First-principles data

crystal  space group  case  method  remark  result  experimental value
C₁₆H₂₈N₂O₂Hg  C2  -  r2SCAN+rVV10  -  calculated smallest direct gap 2.962 eV  -
C₂₄H₁₅F₆O₈PS₈  P1̄  -  r2SCAN+D3(BJ)  -  volume 11 Å³ per atom  -
FeNi6Ge  P4/mmm  +1.6% uniaxial strain along [001], other dimensions held  PBEsol  -  calculated band gap 0.0 eV  -
PtMn₂Ti  P4/mmm  ↑↑ spin arrangement  PBEsol  -  volume 13 Å³ per atom  -
La₂S₂Te  I4/mmm  -  PBEsol  -  onset of strong absorption (10 per μm) 1.913 eV; reflectance at 589 nm 33.27 %; refractive index at 589 nm 3.643; extinction coefficient at 589 nm 0.531; refractive index at 193 nm 1.762; extinction coefficient at 193 nm 1.953  -
RhFe₃  Fm3̄m  -  PBEsol+SOC  -  magnetic moment 2.3 μB per atom  Fe0.75Rh0.25 (alloy): saturation moment per atom 2.39 μB (0 K)
Ca₄Se₃  R3̄m  -  HSE06+D3(BJ)  doubtful: it includes the strain energy of another functional's geometry  formation energy -1.9 eV per atom  -
C₁₂H₄N₂Te₂  P1̄  -  r²SCAN  doubtful: it includes the strain energy of another functional's geometry  formation energy 0.3 eV per atom  -
GaAgPdPt  P4mm  -  HSE06  -  volume 15 Å³ per atom  -
Bi₂ScKO₆  R3  -  PBEsol  -  hole mass (harmonic mean over directions) 1.073 m_e; shear modulus (Hill average) 44.15 GPa; Young's modulus (Hill average) 116.5 GPa; elastic constant C11 192.5 GPa; elastic constant C12 102.7 GPa  -
Al₅GaP₆  P31m  +0.5% uniaxial strain parallel to [112̄0]  PBEsol  without LO-TO splitting  highest zone-center phonon 433 cm⁻¹  -
TeSbCl  P3m1  -  PBEsol+D3  doubtful: it relaxed to a cell whose proportions differ from the given one's by over 8%  elastic constant C33 41.02 GPa; elastic constant C44 23.76 GPa; Poisson's ratio (Hill average) 0.273  -
Ni₂WTiSi₂  P2₁/m  under 7.5 GPa  r²SCAN  -  lattice constant a 6.019 Å; lattice constant b 3.585 Å; lattice constant c 6.859 Å; density 9.094 g/cm³; mean distance to the nearest neighbour 2.343 Å; shortest distance from W to its first shell of neighbours 2.537 Å  -
CuB₂SiO₆  R3̄  -  CHGNet 0.3.0 (machine-learned potential)  -  volume 8 Å³ per atom  -
Hg3Zn3Se4Te2  P3m1  -4.5% uniaxial strain along [0001], other dimensions held  HSEsol  -  calculated smallest direct gap 0.581 eV  -
HgLi₂Br₄  Ama2  -  PET-OMAD-S (machine-learned potential)  -  volume 28 Å³ per atom  -